Calculated properties

With hybrid DFT (HSE06), we obtain for NiSnTeO6 [P-31c] an electronic contribution to the dielectric constant of 4.22, a real part of the refractive index of 2.05, a Δn of 0.080, a reflectance in the transparent region below the gap of 0.119 and an αel of 12.2 Å³ per formula unit. With DFT (r2SCAN), we obtain for SiPN3 [P21] a phonon contribution to the Helmholtz free energy (T = 50 K) of 118 meV/atom, a phonon contribution to the Helmholtz free energy (T = 100 K) of 117 meV/atom, a phonon contribution to the Helmholtz free energy (T = 200 K) of 114 meV/atom, a phonon contribution to the Helmholtz free energy (T = 298 K) of 107 meV/atom, a phonon contribution to the Helmholtz free energy (T = 600 K) of 58 meV/atom and a phonon contribution to the Helmholtz free energy (T = 1000 K) of -55 meV/atom.